Computed values

Compound	System	Method	Remark	Result
nitrogen incorporated in place of oxygen in a low-density amorphous InGaZnO4 network (mass density 4.75 g/cm³)	at an O site originally bonded to In at 2.11 Å, In at 2.14 Å, In at 2.26 Å	DD-PBE0	a learned potential made the glass; not checked against measurements, and a related check on crystals missed; one site in one model	transition level below conduction band (+1/-1) 1.45 eV; transition level above valence band (+1/-1) 2.87 eV
interstitial O in amorphous In-Ga oxide (In:Ga = 1:2)	at a site where it rests at charge 0 as a peroxide ion, with O bonded to Ga at 1.95 Å, In at 2.31 Å, In at 2.54 Å, and O bonded to In at 2.19 Å, In at 2.22 Å, In at 2.49 Å	DFT-r2SCAN	a learned potential made the glass; not checked against measurements, and a related check on crystals missed; the RPA puts such levels lower in energy; one site in one model	transition level below conduction band (0/-2) 1.24 eV